Computed values

p(2×2)-O/Ir(111) (0.25 ML, fcc hollow), Mo atom (in Cl4Mo; bonded to 4 Cl, and to O and 2 Ir of the surface) of reacted MoCl5 (split into Cl4Mo (on Ir and O) and Cl (on Ir)), coverage 0.98 per nm² | r2SCAN ΔSCF on r2SCAN+rVV10 geometries (remark: its lab check passed, but had no case like this; its calibration, in a metal, may not carry over; other products may be lower; less sure for a transition metal in a compound) | EB(Mo 3d5/2) (EF = 0, calibrated to one experimental line): 229.42 eV
clean (0001) surface of hexagonal La2O3, Mo atom (in F5Mo; bonded to 5 F, and to O of the surface) of reacted MoF6 (split into F5MoO (with O from the slab, on La) and F (on La)), coverage 0.83 per nm² | HSE06 ΔSCF on r2SCAN+rVV10 geometries (remark: its lab check passed, but had no case like this; its calibration, in a metal, may not carry over; other products may be lower; a little less sure, as it converged slowly; functionals disagree widely; less sure for a transition metal in a compound) | BE(Mo 3d5/2) relative to E_vac of the surface prior to adsorption (single-line experimental calibration): 238.99 eV